Calculated properties

Pr2Co15Ga2 (R-3m); r2SCAN; mean net atomic charge of Pr from Bader analysis: 1.47 e; mean net atomic charge of Co from Bader analysis: -0.21 e; mean net atomic charge of Ga from Bader analysis: 0.14 e